PBEsol+SOC run on NiPbH6 (space group #166) finished: theoretical Eg^dir = 1.922 eV
PBEsol run on WFe5 (space group #189) (remark: doubtful) finished: density of states within about 0.2 eV of the Fermi energy = 1.171 states/eV per atom